First-principles data

Formula	Space group	Case	Method	Near-Fermi-level density of states (DOS, window half-width ≈ 0.4 eV) [states/eV per atom]
SrTi₄O₈	#166	substitutional Zr on the Ti site (site 1 of 2), 1 of 8 replaced	PBEsol	0.575
ScRh₂Pt	#123	substitutional Ag on the Rh site, 12.5% Ag-doped	OFR2	0.894